Computed values

At the MACE-MPA-0 (machine-learned potential) level, NaLi3PtO4 (space group Cm) shows a bulk elastic modulus of 52 GPa.
According to DFT-PBEsol, In₅P₂As₃ (space group I4̄m2, no. 119) (remark: without LO-TO splitting) has a highest Γ-point phonon frequency of 309 cm⁻¹.
According to MS0, the (001) Pb₄S₃Se surface (space group P2₁/m, no. 11) (11.9 Å thin film) has a calculated E_g^dir of 1.459 eV.
According to DFT-HSE06, a Fe-on-Ir substitution in IrBa₂O₄ (space group I4/mmm, no. 139) (1-in-5 replacement) (remark: doubtful) has a net μ_spin per cell of 10 μB.
At the DFT (LDA) level, a Co-on-Ir substitution in IrZr₃ (space group C2, no. 5) (1-in-8 replacement) shows a density of states N(E) averaged over approximately E_F ± 0.4 eV of 1.180 states/eV per atom.
According to PET-OMAD-S (machine-learned potential), Tl₄Cs₄Te₄SeS (space group P1̄, no. 2) has an isotropic shear modulus μ (Hill approximation) of 3.32 GPa, an aggregate Young's modulus Y (VRH) of 9.25 GPa, a highest Γ-point phonon frequency of the simulation cell of 199.8 cm⁻¹, a ν (Hill average) of 0.395, a v_L (polycrystal) of 1.842 km s⁻¹ and a transverse elastic wave velocity in the polycrystal of 0.768 km s⁻¹.
According to optPBE-vdW, a nanosheet of RhSbS₃ has an ionisation energy of 5.3 eV.
At the DFT-HSE06 level, a neutral O vacancy (site 6 of 12) in PbBi3Fe3TiO12 (space group P1) (40-atom cell, from the pure elements) (remark: not the ground state; doubtful: it includes the strain energy of another functional's geometry) shows a defect formation energy of 3.3 eV.
According to DFT-HSE06, an Au-on-Cu substitution (4-fold site) in Cu₃MgCa₂As₄ (space group P4̄m2, no. 115) (1-in-12 replacement) has a density of states N(E) averaged over approximately E_F ± 0.4 eV of 0.090 states/eV per atom.
At the HSE03 level, InPtTh (space group P6̄2m, no. 189) shows a calculated electronic band gap of 0.0 eV.
At the DFT-r2SCAN level, Al₂FeLaO₆ (space group R3, no. 146) (remark: not the ground state) shows a heat of formation of -2.9 eV per atom.
At the DFT-r2SCAN level, a (101) thin film of CuNb₂ (about 8 Å thick, with nickel in place of the outermost copper) shows a density of states N(E) averaged over approximately E_F ± 0.2 eV of 1.053 states/eV per atom.
At the r2SCAN+rVV10 level, Co3Cu2 (space group Cm) shows a density of states N(E) averaged over approximately E_F ± 0.4 eV of 0.749 states/eV per atom, a spin polarisation in the vicinity of the Fermi level of -63.51 % and a maximum atom-resolved spin moment of 1.960 μB.
At the DFT-PBEsol level, WZr₂Hf₃Si₆C₁₂ (space group P31m, no. 157) shows a reflectivity R(λ = 589 nm) of 34.71 %, a real refractive index (589 nm) of 3.420, a k at 589 nm of 1.190, a real refractive index (193 nm) of 2.356 and a k at 193 nm of 2.401.
At the DFT-PBEsol level, the (101̄0) FeV₃Hf₂ surface (space group P6₃/mmc, no. 194) (13.3 Å thin film) shows a calculated electronic band gap of 0.0 eV.
At the PBEsol+DMFT level, the (001) FeLaSi₂ surface (space group Cmcm, no. 63) (4.0 Å thin film) shows a maximum dynamically screened moment of a d shell in the paramagnetic state of 1.322 μB, a highest instantaneous on-site magnetic moment of the d electrons of 2.078 μB and a mass enhancement factor of 2.646.